Simulation summary

Q: What does ωB97X-D3(BJ) give for the reaction of MoOCl3 with HCOOH to form MoO(HCOO)Cl2 and HCl in the gas phase?
A: The distance between the Mo and Cl atoms of the reacting bond in the first reactant is 2.24 Å, the MBO of the reacting Mo–Cl bond in reactant 1 is 1.09, the Mo partial charge in the first reactant (Hirshfeld scheme) is 0.76 e, the H–O interatomic distance for the bond undergoing reaction in the second reactant is 0.97 Å and the Mayer's bond order for the reacting hydrogen-oxygen bond in the second-listed reactant is 0.95.